Simulation summary

Crystal	Symmetry	System	Functional	Remark	Result
cyclo[CCHCHCHCH]* → cyclo[CCCHCHCH]* + H* on Al-terminated θ-CuAl2(001)	-	-	r²SCAN+rVV10//rev-vdW-DF2	the same calculation in rev-vdW-DF2 missed its lab check; the surface itself rearranges	activation barrier relative to the adsorbed reactant 1.56 eV
alpha-quartz SiO2	P3221, No. 154	Cu_Si defect	r²SCAN with HSE06 band edges	this method missed its lab check	q_min (lowest stable charge state) -2 e
amorphous Si3N4 with 4.3 NH2 and 4.3 NH per nm²	-	reaction RuO4 → RuO4* (in which the surface's Si-N bond parts) at a full inhibitor layer of butanoic acid (bound by nPrCOOH + NH2* → C4H7O2* + NH3; 4.3 per nm²), 1.16 nm² cell, gas at 10 Pa	transition-state theory on optB88-vdW//r²SCAN+rVV10	not checked against measurements; from a constrained structure, not a true saddle; its edge-sharing tetrahedra may be unusually reactive; its electronic state is in doubt; one patch of a glass that a learned potential made; the final products' energy is unknown; the slab has a lower form; with estimated vibrations	log10 of the net turnover frequency in s⁻¹ at 150 °C, neglecting competing reactions -55.8; log10 of the net turnover frequency in s⁻¹ at 250 °C, neglecting competing reactions -45.0; log10 of the net turnover frequency in s⁻¹ at 350 °C, neglecting competing reactions -37.6
aqueous reaction H4F2O3Si3 (SMILES F[Si]1(F)O[SiH2]O[SiH2]O1) + H3PO4 → SiF2(OP(O)(OH)2)(OSiH2OSiH2OH)	-	purely implicit solvation in pure water, undissociated molecules at 1 M	DLPNO-CCSD(T)/CBS//B3LYP-D4 plus ωB97M-V/SMD solvation	checked against only a few measurements	ΔrG(25 °C) 15.5 kJ mol⁻¹
H-terminated Si(111) (one H per surface Si atom)	-	etch step (*Si)GeF3 + HF(g) → *SiH + GeF4(g) (HF breaking the last Ge-Si back bond), in-plane cell area of 1.15 nm²	r²SCAN+rVV10	-	Ge-F distance at the transition state (a bond that the reaction forms) 1.92 Å; Si-H distance at the transition state (a bond that the reaction forms) 1.72 Å; fluorine–hydrogen separation in the transition state for the bond that breaks 1.36 Å; germanium–silicon separation in the transition state for the bond that breaks 2.66 Å; lower bound on the wavenumber of the unstable (imaginary) mode at the TS 902 cm^-1
fcc Cu Σ5 (210)[001] symmetric tilt grain boundary with O segregant	-	at interstitial sites, 3.5 atoms nm⁻² of solute	r²SCAN + Landauer transport	this method missed its lab check on pure metals' clean boundaries	solute-induced increase in specific grain boundary resistance 0.47 fΩ m²; specific resistance (resistance × area) 0.612 fΩ m²; mean electron reflection probability 41.4 %; ballistic Landauer conductance per unit area 0.6774 ×10¹⁵ S/m²
MoN	Pnma, No. 62	Ni_Mo defect, chemical potentials bounded by the elemental phases or spontaneous vacancy formation, competing compounds not considered	PBEsol on r²SCAN geometries	not checked against measurements; the perfect host can distort, which makes this less sure	solution energy of Ni under Mo-rich conditions, relative to bulk Ni 1.90 eV; solution energy of Ni under N-rich conditions, relative to bulk Ni 0.83 eV
amorphous InGaZnO4 of low density (5.24 g/cm³)	-	O atom (bonded to 2 In and 1 Ga; 2.93 Å from the defect) at interstitial H (charge -1; as H on metal; nearest metals Zn at 1.7 Å, Zn at 1.8 Å, Zn at 3.5 Å, Ga at 3.6 Å and In at 3.7 Å)	r2SCAN	such values missed their lab check; a learned potential made the glass; usually not the lowest form at this charge; includes a lasting rearrangement of the glass	¹⁷O quadrupolar coupling constant C_Q 4.82 MHz; quadrupole asymmetry parameter η 0.50
amorphous ternary oxide containing gallium and zinc in a mole ratio of 1 to 5	-	Ga atom (neighbours O at 1.83, 1.83 and 1.87 Å; H at 1.61 Å; nearest metal Zn at 2.89 Å; 1.61 Å from the defect) at interstitial H (charge -1; as H on metal; nearest metals Ga at 1.6 Å, Zn at 2.0 Å, Zn at 2.8 Å, Zn at 2.9 Å and Zn at 3.1 Å)	r2SCAN	such values missed their lab check; a learned potential made the glass; usually not the lowest form at this charge; includes a lasting rearrangement of the glass	⁷¹Ga C_Q 11.4 MHz; quadrupole asymmetry parameter η 0.55
CH3C(CH2)(CH3)NH2* dissociation to CH3C(CH)(CH3)NH2* + H* at the (0001) surface of ruthenium	-	-	harmonic transition-state theory on RPBE//rev-vdW-DF2	-	log10 of the forward rate constant in s⁻¹ at 200 °C 10.0; log10 of the forward rate constant in s⁻¹ at 300 °C 10.6; log10 of the forward rate constant in s⁻¹ at 400 °C 11.0; log10 of the backward rate constant in site⁻¹ s⁻¹ at 300 °C and unit coverages 7.2
the gas-phase reaction [Ti(SMe)4]2 → 2 Ti(SMe)4	-	-	a collision-limit estimate on ωB97M-V//PBE0-D3(BJ)	not checked against measurements	log10(k∞,max/s⁻¹) at 200 °C 8.7; log10(k∞,max/s⁻¹) at 300 °C 10.9; log10(k∞,max/s⁻¹) at 400 °C 12.3
single Al atom on freestanding pristine monolayer 1T-PtSe2	-	-	RPBE on r²SCAN+rVV10 geometries	not checked against measurements; may not be converged; a trap on the path costs more to leave	out-of-plane migration barrier through the layer from the landing site 0.13 eV